DFT results

Task: estimate the LDA result for BaSrHfTiO6 (No. 47) (+1.5% uniaxial strain along [001]).
Answer: theoretical smallest direct gap 2.315 eV

Q: What does vdW-DF-C09 give for Mg3Hf2O7 (Cmc21)?
A: The theoretical smallest direct gap is 4.523 eV.

Q: What does GGA-PBE give for TiZr2O6 (titanium zirconium oxide) (No. 164)?
A: The theoretical smallest direct gap is 2.007 eV.

Q: What does LAK give for HfSSe (No. 156) (+4.5% shear strain between [1-100] and [11-20])?
A: The theoretical smallest direct gap is 1.764 eV.